When unstrained Ti (hex, P63/mmc) is measured, the density is 4.51 g/cm³. When unstrained Ti (hexagonal, P63/mmc) is measured, a = 2.951, c = 4.685 Å. DFT-PBEsol gives hexagonal close-packed Ti (-1.6% uniaxial strain along [1-100]) an a of 2.870 Å, a unit-cell parameter c of 4.611 Å, a calculated density of 4.781 g/cm^3, a mean distance to the closest neighbouring atom of 2.840 Å, a d_min(Ti–first shell) of 2.840 Å and a largest Ti–ligand distance in the first coordination shell of 2.917 Å.
DFT-HSE06 gives Cd4Zn2Se3STe2 (space group C2) an a of 6.086 Å, a unit-cell parameter b of 18.35 Å, a unit-cell parameter c of 6.086 Å, a calculated density of 5.399 g/cm^3, a mean distance to the closest neighbouring atom of 2.571 Å and a β (conventional cell) of 90.62 deg.
Experiment gives Mg2SiO4 (forsterite, Pnma) a density of 3.27 g/cm³ (single crystal, synthetic, grown from boric acid flux). DFT-r2SCAN gives Mg2SiO4 (space group #122) (at 6 GPa) an a of 6.840 Å, a unit-cell parameter c of 6.187 Å, a calculated density of 3.228 g/cm^3, a mean distance to the closest neighbouring atom of 1.722 Å, a d_min(O–first shell) of 1.629 Å and a largest O–ligand distance in the first coordination shell of 1.629 Å.
DFT-r2SCAN predicts that Pt2NbTa (space group #12) has an a of 9.265 Å, a unit-cell parameter b of 5.577 Å, a unit-cell parameter c of 6.826 Å, a calculated density of 17.01 g/cm^3, a mean distance to the closest neighbouring atom of 2.782 Å and a β (conventional cell) of 132.7 deg.